First-principles data

ωB97M-V/SMD//B3LYP-D4 with no outer waters predicts that the uncharged aqueous species [CoF(OH)(H2O)4] (octahedral quartet, three unpaired electrons) has a Wiberg bond order from Co to F of 0.21, a Wiberg bond order from Co to hydroxide of 0.31 and a Wiberg bond order from Co to water of 0.12.